DFT results

C6H4N2Se (P21/c), pressure: 6 GPa
functional: DD-RSH-CAM
computed VBM–CBM gap: 4.81 eV

RuCo5 (Cmmm)
functional: HSE06
remark: doubtful: it relaxed to a cell whose proportions differ from the given one's by over 8%
computed VBM–CBM gap: 0.00 eV

Fe4Ti3Si (Im-3m), at 10 GPa
functional: PBEsol
computed VBM–CBM gap: 0.00 eV

ordered In0.75Ga0.25As0.5Sb0.5 (Pmm2), +1% strain along the [010] axis, no transverse cell relaxation
functional: PBEsol
computed VBM–CBM gap: 0.00 eV

C10H8N2S2 (P21/c), at 3 GPa
functional: HISS
computed VBM–CBM gap: 3.65 eV

FePt2Pd (Pmmm), on the lattice of FePt2Ni
functional: r2SCAN
computed VBM–CBM gap: 0.00 eV

C18H16O4S2 (P21/c), pressure: 2 GPa
functional: M11
computed VBM–CBM gap: 8.07 eV

MnSnTe4Tl2 (I-42m), (001) biaxial strain, ε = +1%
functional: evGW0@r²SCAN
computed VBM–CBM gap: 1.20 eV

C8H9NSe (P-1), +1.5% biaxial strain parallel to (001), zero out-of-plane strain
functional: r²SCAN+D3(BJ)
computed VBM–CBM gap: 2.24 eV

post-perovskite Fe2O3, (010) biaxial strain, ε = -2.4%
functional: r2SCAN
computed VBM–CBM gap: 0.00 eV
measured: unstrained Fe2O3 (α, R-3c): band gap = 2.2 eV (pure)

Ti6ZnGa (Pm-3), +1.5% biaxial strain in the (001) plane
functional: r2SCAN
computed VBM–CBM gap: 0.00 eV

GdLiS2 (R-3m)
functional: HSE06
computed VBM–CBM gap: 2.33 eV

Hg4S2SeTe (P-4m2)
functional: r2SCAN
computed VBM–CBM gap: 0.00 eV

Al2CuPt (Cmme)
functional: HSE06
computed VBM–CBM gap: 0.00 eV

ClSSc (R3m)
functional: M06-HF
computed VBM–CBM gap: 9.25 eV

Cd2P4PbSi (I-42m), constrained to the Cd2PbSiAs4 lattice
functional: PBEsol
computed VBM–CBM gap: 0.00 eV

BiCa2O6P (Cmc21)
functional: r2SCAN
computed VBM–CBM gap: 4.00 eV

S2V (P63/mmc), constrained to the NbS2 lattice
functional: HSE06+D3(BJ)
computed VBM–CBM gap: 0.00 eV

ScBiO4 (Cmmm)
functional: HSE06
remark: doubtful: two programs disagree under PBEsol
computed VBM–CBM gap: 1.88 eV

Hf3O10Pb4 (I4/mmm)
functional: MGGAC
computed VBM–CBM gap: 2.54 eV

CMn6N2 (P-31m)
functional: PBEsol
computed VBM–CBM gap: 0.00 eV

CaLaSe2 (P4/mmm), (001) biaxial strain, ε = -1.5%
functional: LDA
computed VBM–CBM gap: 0.00 eV

KCu2PSe4 (I222)
functional: r2SCAN
computed VBM–CBM gap: 0.58 eV

Mn6SnZn (Pm)
functional: HISS
computed VBM–CBM gap: 0.00 eV